According to r2SCAN+rVV10, a sheet of SnGeS2 (Pmc21) (1 layer) (remark: doubtful) has an electron affinity of 3.51 eV.
According to r2SCAN+rVV10, a two-dimensional (2D) nanosheet of 1T-CCl2Sc2 (3 layers thick) has an electron affinity of 5.03 eV.
According to HSE06@PBE, the (001) tetragonal γ-AlLiO2 surface (thickness t = 4.7 Å) has an electron affinity of 2.25 eV.
According to PBE+D3, the (010) surface of Si2As2O (Cmc21) (12.6 Å film) has an electron affinity of 4.57 eV.
According to PBE0@PBE, the (111) vacancy-ordered double perovskite Cl6Rb2Sn surface (thickness t = 17.5 Å) has an electron affinity of 3.51 eV.
At the DFT (PBE) level, the (11-20) BInP2 surface (#160) (thickness t = 7.4 Å) shows an electron affinity of 4.40 eV.
At the DFT (PBEsol) level, the (11-20) Mg3SSeTe surface (#156) (thickness t = 6.4 Å) shows an electron affinity of 3.30 eV.
At the hybrid DFT (HSE06) level, the (11-20) surface of Zn2SSe (P3m1) (5.9 Å film) shows an electron affinity of 3.19 eV.